Calculated properties

formula & case & functional & remark & 7th highest harmonic frequency of the guest (host atoms fixed) [cm⁻¹] & 8th highest harmonic frequency of the guest (host atoms fixed) [cm⁻¹] & 9th highest harmonic frequency of the guest (host atoms fixed) [cm⁻¹] & 10th highest harmonic frequency of the guest (host atoms fixed) [cm⁻¹] & 11th highest harmonic frequency of the guest (host atoms fixed) [cm⁻¹] \\
\hline
non-crystalline SiO₂ of normal mass density from a bond-switching simulation & one NH3 molecule, at the transition state in the bottleneck of one simulation cell, within a ring of 7 Si and 7 O, centered 2.23 Å from the nearest atom of the unperturbed glass, shortest contact H···O 1.87 Å & r2SCAN+rVV10 & the glass is a bond-switching model; a lower path may be missing & 650 & 450 & 350 & 280 & 190 \\